r2SCAN+rVV10 predicts that Ba2Pt2I (space group P63/mmc) has a highest plasma frequency of any direction of 2.79 eV and a ratio of the middle to the lowest plasma frequency of 3.1.
r2SCAN+rVV10 predicts that Li5 Si4 Zn4 (space group R3m) has a highest plasma frequency of any direction of 4.10 eV and a difference between the highest and the lowest plasma frequency of 3.21 eV.
r2SCAN+rVV10 gives ScZn12 (space group I4/mmm) a highest plasma frequency of any direction of 7.01 eV and a difference between the highest and the lowest plasma frequency of 1.93 eV.
r2SCAN+rVV10 gives Nb1 P1 S1 (space group Immm) a highest plasma frequency of any direction of 3.12 eV and a difference between the highest and the lowest plasma frequency of 1.41 eV.
r2SCAN+rVV10 predicts that H1 Pd2 Th1 (space group I4/mmm) has a highest plasma frequency of any direction of 4.37 eV and a difference between the highest and the lowest plasma frequency of 1.38 eV.
r2SCAN+rVV10 predicts that Nb2 O7 Sr3 (space group I4/mmm) has a highest plasma frequency of any direction of 4.26 eV and a difference between the highest and the lowest plasma frequency of 3.49 eV.
r2SCAN+rVV10 gives Mo1 Pb12 S2 (space group R3m) a highest plasma frequency of any direction of 7.98 eV and a difference between the highest and the lowest plasma frequency of 6.21 eV.
r2SCAN+rVV10 predicts that Ga1 Pd2 (space group Pnma) has a highest plasma frequency of any direction of 5.53 eV and a difference between the highest and the lowest plasma frequency of 2.06 eV.
r2SCAN+rVV10 predicts that P3 Te4 Zr5 (space group P-3m1) has a highest plasma frequency of any direction of 3.64 eV and a difference between the highest and the lowest plasma frequency of 2.91 eV.
r2SCAN+rVV10 predicts that Cs2 Pd3 Si3 (space group C2) has a highest plasma frequency of any direction of 1.66 eV and a ratio of the middle to the lowest plasma frequency of 1.0.
r2SCAN+rVV10 gives Rh2PtBe4 (space group I4/mmm) a highest plasma frequency of any direction of 6.99 eV and a difference between the highest and the lowest plasma frequency of 2.88 eV.
r2SCAN+rVV10 gives Ca1 Si1 Zn1 (space group P6<sub>3</sub>/mmc) a highest plasma frequency of any direction of 1.68 eV and a difference between the highest and the lowest plasma frequency of 0.42 eV.
r2SCAN+rVV10 gives Nb5 Te4 (space group I4/m) a highest plasma frequency of any direction of 3.27 eV and a difference between the highest and the lowest plasma frequency of 0.75 eV.
r2SCAN+rVV10 gives Te2 Tl1 (space group I4/mmm) a highest plasma frequency of any direction of 8.39 eV and a difference between the highest and the lowest plasma frequency of 7.93 eV.
r2SCAN+rVV10 gives Hg1 Y2 Zn3 (space group P6/mmm) a highest plasma frequency of any direction of 6.12 eV and a difference between the highest and the lowest plasma frequency of 2.32 eV.
r2SCAN+rVV10 predicts that LaTh2B2C3 (space group P2/m) has a highest plasma frequency of any direction of 3.56 eV and a difference between the highest and the lowest plasma frequency of 1.53 eV.